According to ωB97X-D3(BJ), gaseous SnMe2(tBu)⁻ (singlet, anion of: (tert-butyl)dimethyltin) has a vibrational zero-point energy of 5.178 eV.
According to ωB97X-D3(BJ), gaseous Si(OtBu)2⁺ (doublet, cation of: bis(tert-butoxo)silicon) has a vibrational zero-point energy of 6.911 eV.